harmonic transition-state theory on r2SCAN+rVV10//rev-vdW-DF2 run on TiF2(a) → TiF(a) + F(a) on the Al-terminated (110) face of Al3Ti (remark: the same calculation in rev-vdW-DF2 missed its lab check on barriers) finished: log10 of the forward rate constant in s⁻¹ (200 °C) = 3.4, log10 of the forward rate constant in s⁻¹ (300 °C) = 5.2, log10 of the forward rate constant in s⁻¹ (400 °C) = 6.5, log10 of the backward rate constant in s⁻¹ (300 °C, per site at unit coverages) = 9.1
PBEsol run on wurtzite AlN with Mg on 16.7% of the cation sites and Si on 16.7% of the cation sites, (0001) film at +1% biaxial strain, one quasi-random Al32Mg8Si8N48 cell (remark: not checked against measurements) finished: static permittivity perpendicular to c (at fixed strain) = 8.85, static permittivity along c (at fixed strain) = 10.27
rev-vdW-DF2 run on decomposition CHOH* → HCO* + H* over Si-terminated PtSi(011), indexed with b < a < c (remark: not checked against measurements) finished: reaction energy (each species adsorbed separately) = -0.72 eV
PBEsol + Boltzmann transport with a constant mean free path run on ZrMo2 Laves phase, r2SCAN structure (remark: the same calculation in r2SCAN missed its lab check) finished: ordinary weak-field Hall coefficient at 295 K (negative if electron-like) = 0.265 ×10⁻¹⁰ m³/C
ωB97M-V/SMD//B3LYP-D4 run on Ge-H bond oxidation by aqueous HO2⁻ (SiGe cluster model Ge(SiH3)(OH)2-H), 3 further explicit waters, etchant at 1 mol/L, one-step oxidation (remark: this method missed its lab check) finished: electronic energy of the reactant complex relative to the separated reactants = -50.0 kJ/mol, electronic energy of the product complex relative to the separated reactants = -443.6 kJ/mol
HSE06 run on Σ43 (335)[1-10] symmetric tilt grain boundary in diamond-cubic Ge (remark: not checked against measurements; may depend on the cell's size) finished: grain boundary energy = 0.319 J/m²
optB88-vdW//r2SCAN+rVV10 run on amorphous Si3N4 with 4.3 NH2 and 4.3 NH per nm², reaction [C5H7O2]* + Hf(MeCp)2Me(OMe) → Me* + [C5H7O2]Hf(MeCp)2(OMe) (Hf(MeCp)2Me(OMe) = methoxo(methyl)bis(methylcyclopentadienyl)hafnium) at a full inhibitor layer of acetylacetone (enol) (bound by Hacac + NH2* → C5H7O2* + NH3; 3.4 per nm²), 1.16 nm² cell (remark: not checked against measurements; from a constrained structure, not a true saddle; its edge-sharing tetrahedra may be unusually reactive; one patch of a glass that a learned potential made; the slab has a lower form) finished: transition-state energy (relative to the separated reactants) = 4.91 eV, activation barrier (from the adsorbed state) = 5.92 eV
ωB97M-V/SMD//B3LYP-D4 with 12 explicit outer waters and a learned potential's vibrations run on aqueous conversion of [Sn(OH)(H2O)5]³⁺ (octahedral, singlet) to [Sn(OH)(H2O)6]³⁺ (pentagonal bipyramidal, singlet), balanced by liquid water (remark: not checked against measurements; unsure by about 10 kJ/mol) finished: standard Gibbs energy change at 25 °C = 47.0 kJ/mol